Simulation summary

MACE-MPA-0 (machine-learned potential) run on cubic scandium cadmium zinc oxide Sc₄CdZnO₈ [F-43m, cubic], neutral H interstitial defect (Hᵢ), 28-atom supercell, referenced to the pure elements finished: defect formation energy = 0.5 eV
PET-OMat-S (machine-learned potential) run on trigonal Ni₃Cu₂Al intermetallic [P-3, trigonal], neutral H interstitial defect (Hᵢ), 36-atom supercell, referenced to the pure elements finished: defect formation energy = -0.4 eV
r²SCAN run on triclinic Ba₃Sr₃Ca₈ intermetallic [P-1, triclinic], neutral Ca vacancy defect (v_Ca) (next to 2 Ba, 6 Ca and 4 Sr), 28-atom supercell, referenced to the pure elements finished: defect formation energy = 1.1 eV
LDA run on trigonal W₂SSe₂Te [P3m1, trigonal], neutral W vacancy defect (v_W) (next to 3 Se and 3 Te), 24-atom supercell, referenced to the pure elements (remark: doubtful: it includes the strain energy of another functional's geometry) finished: defect formation energy = 3.4 eV
PET-OMat-S (machine-learned potential) run on monoclinic Mn₅Fe₇Pd₂Ni₂ intermetallic [Pm, monoclinic], neutral Mn antisite on the Pd site (Mn_Pd) (next to 10 Fe and 2 Mn), 32-atom supercell, referenced to the pure elements finished: defect formation energy = -0.2 eV
r²SCAN run on tetragonal BaPd₄Bi₂ intermetallic [P4₂/mnm, tetragonal], neutral Bi vacancy defect (v_Bi), 28-atom supercell, referenced to the pure elements finished: defect formation energy = 1.3 eV
r²SCAN run on rhombohedral Pt₄Ni₃ intermetallic [R3, rhombohedral], neutral Ni vacancy defect (v_Ni), supercell of 28 atoms, under platinum-rich conditions finished: defect formation energy = 1.0 eV
GGA-PBEsol run on trigonal MgZn₂S₂Se [P3m1, trigonal], neutral Zn vacancy defect (v_Zn) (site 2 of 4), 48-atom supercell, referenced to the pure elements finished: defect formation energy = 3.9 eV
SevenNet-l3i5 (machine-learned potential) run on orthorhombic Au₂Cu₃Zn₃ intermetallic [Pmmm, orthorhombic], neutral C interstitial defect (Cᵢ), 32-atom supercell, referenced to the pure elements finished: defect formation energy = 2.9 eV
r²SCAN run on cubic lanthanum tantalum oxide LaTa₄O₁₂ [Im-3m, cubic], neutral O vacancy defect (v_O), 34-atom supercell, referenced to the pure elements finished: defect formation energy = 0.3 eV
LDA run on tetragonal yttrium gallium aluminum nitride YGaAl₆N₈ [P-42m, tetragonal], neutral Cu interstitial defect (Cuᵢ), 32-atom supercell, referenced to the pure elements (remark: doubtful: it includes the strain energy of another functional's geometry) finished: defect formation energy = 5.2 eV
MACE-MPA-0 (machine-learned potential) run on Nb2CrMn [P4/mmm], neutral Cr-on-Nb antisite, 32-atom cell, from the pure elements finished: defect formation energy = 0.7 eV
r2SCAN+rVV10 run on monoclinic CoTeBr [Cm, monoclinic], neutral Te vacancy defect (v_Te), 36-atom supercell, referenced to the pure elements (remark: doubtful) finished: defect formation energy = 1.8 eV
PET-MAD-S 1.6 (machine-learned potential) run on tetragonal Rb₂WClBr₅ [I4mm, tetragonal], neutral Br vacancy defect (v_Br) (site 1 of 2), 36-atom supercell, referenced to the pure elements finished: defect formation energy = 2.6 eV
HSE run on Ca2Ni3ZnSi4 [P-4m2], neutral Si vacancy (site 2 of 3), 30-atom cell, from the pure elements (remark: doubtful: it includes the strain energy of another functional's geometry) finished: defect formation energy = 2.0 eV
r²SCAN run on trigonal Sc₇Hf₂ intermetallic [P-31m, trigonal], neutral Sc vacancy defect (v_Sc) (next to 6 Hf and 6 Sc), supercell of 27 atoms, under scandium-rich conditions finished: defect formation energy = 2.5 eV
r²SCAN run on hexagonal lanthanum scandium nickel phosphide LaScNiP₂ [P6₃mc, hexagonal], neutral La antisite on the Sc site (La_Sc), 30-atom supercell, referenced to the pure elements finished: defect formation energy = 1.3 eV
r2SCAN+SOC run on tetragonal Ti₂Ir₂NiCuGa₂ [P-4m2, tetragonal], neutral Ir antisite on the Cu site (Ir_Cu), 32-atom supercell, referenced to the pure elements finished: defect formation energy = -1.3 eV
r2SCAN-L run on C15 YbIr₂, neutral Ir antisite on the Yb site (Ir_Yb), supercell of 24 atoms, under iridium-rich conditions (remark: doubtful: it includes the strain energy of another functional's geometry) finished: defect formation energy = 1.9 eV
r²SCAN run on tetragonal yttrium nickel boride YNiB₄ [I4/mmm, tetragonal], neutral Y vacancy defect (v_Y) (site 2 of 2), 24-atom supercell, referenced to the pure elements finished: defect formation energy = 5.2 eV
MACE-MPA-0 (machine-learned potential) run on orthorhombic strontium indium oxide Sr₃InO [Pmma, orthorhombic], neutral In vacancy defect (v_In), 30-atom supercell, referenced to the pure elements finished: defect formation energy = 1.2 eV
SevenNet-l3i5 (machine-learned potential) run on cubic YZrMo₄ intermetallic [F-43m, cubic], neutral Mo vacancy defect (v_Mo), 24-atom supercell, referenced to the pure elements finished: defect formation energy = 2.0 eV
LDA run on hexagonal Ca₂MgZn₃ intermetallic [P6₃/mmc, hexagonal], neutral Ca vacancy defect (v_Ca), 36-atom supercell, referenced to the pure elements (remark: doubtful: it includes the strain energy of another functional's geometry) finished: defect formation energy = 1.4 eV
GGA-PBEsol run on monoclinic Ca₂MnSbO₆ [C2/m, monoclinic], neutral H interstitial defect (Hᵢ), 40-atom supercell, referenced to the pure elements (remark: not the ground state) finished: defect formation energy = 3.0 eV